According to HSE, As substituting for Mg in Zn₃MgSe₄ [#215] (alloy with an ordered atomic arrangement) has a nearest-neighbour distance dNN of As (neighbour: Se), charge +2 of 2.48 Å, an arsenic displacement from the lattice site in the +2 charge state of 0.01 Å, a nearest-neighbour distance dNN of As (neighbour: Se), charge +1 of 2.58 Å, an arsenic displacement from the lattice site in the +1 charge state of 0.00 Å, a nearest-neighbour distance dNN of As (neighbour: Se), charge 0 of 2.59 Å and an arsenic displacement from the lattice site in the 0 charge state of 0.65 Å.